| compound | case | theory | remark | quadrupole coupling C_Q of ¹⁷O [MHz] |
|---|---|---|---|---|
| a-InGaZnO (In:Ga:Zn = 1:4:1) | O atom (bonded to 2 In and 1 Ga; to 2 In and 2 Ga without the defect; 2.90 Å from the defect) at an O vacancy (charge +2; the missing O was bonded to 1 In, 2 Ga and 1 Zn; nearest metals In at 2.4 Å, Ga at 2.5 Å, Zn at 2.7 Å, Ga at 2.8 Å and Zn at 3.2 Å) | LAK on r2SCAN geometries | such values missed their lab check; a learned potential made the glass; includes a lasting rearrangement of the glass | 4.54 |